DFT results

Rb3PbCr2O4 [P1]
functional: r²SCAN+rVV10
density: 4.60 g/cm³
energy above competing phases: 58 meV/atom
cohesive energy: 4.15 eV/atom
states at Fermi level: 0.19 per eV per atom

orthorhombic distrontium germanide
functional: DFT-PBE
density: 4.01 g/cm³
energy above competing phases: -43 meV/atom
cohesive energy: 2.86 eV/atom

MoRb2Cl4 [P4/mmm]
functional: r²SCAN+U+rVV10
density: 2.99 g/cm³
energy above competing phases: 70 meV/atom

AgSeS2 [C2]
functional: DFT-PBE
density: 4.26 g/cm³
energy above competing phases: 125 meV/atom
cohesive energy: 2.73 eV/atom

CuSrF4 [I4/mcm]
functional: DFT-PBEsol
density: 4.48 g/cm³

Li2SiTeO6 [P-31c]
functional: DFT (r2SCAN)
density: 4.51 g/cm³
energy above competing phases: 18 meV/atom
cohesive energy: 4.78 eV/atom

NaHF2 (sodium acid fluoride) [R-3m]
functional: DFT-PBE
density: 2.06 g/cm³
energy above competing phases: -53 meV/atom
cohesive energy: 3.67 eV/atom
experiment: density 2.14 g/cm³

LaNi2SbO6 [C2/m]
functional: r²SCAN+rVV10
density: 5.91 g/cm³
energy above competing phases: 61 meV/atom
cohesive energy: 5.40 eV/atom

Be9B2C4 [R3m]
functional: r²SCAN+rVV10
density: 2.49 g/cm³
energy above competing phases: 39 meV/atom
cohesive energy: 5.45 eV/atom

PtCs4O4 [C2/m]
functional: r²SCAN+rVV10
density: 6.16 g/cm³
energy above competing phases: -54 meV/atom
cohesive energy: 3.58 eV/atom

Be4BaAs2Se2 [Amm2]
functional: rev-vdW-DF2
density: 4.21 g/cm³

Ni4Li3Ge2 [P-3m1]
functional: DFT (r2SCAN)
density: 6.50 g/cm³
energy above competing phases: 26 meV/atom
cohesive energy: 3.74 eV/atom
states at Fermi level: 0.40 per eV per atom

Cu3(PO4)2 [P-1]
functional: DFT (r2SCAN)
density: 4.44 g/cm³
energy above competing phases: -14 meV/atom
cohesive energy: 4.84 eV/atom

Mn2Sr5O9 [Cm]
functional: r²SCAN+U
density: 5.14 g/cm³

CoF3 (cobaltic fluoride) [C222_1]
functional: r²SCAN+U
density: 4.29 g/cm³
energy above competing phases: 19 meV/atom
experiment: CoF3 (phase not stated): density 3.88 g/cm³ (hexagonal crystals)

ZrBrCl [Pnma]
functional: r²SCAN+D3
density: 4.88 g/cm³
energy above competing phases: 0 meV/atom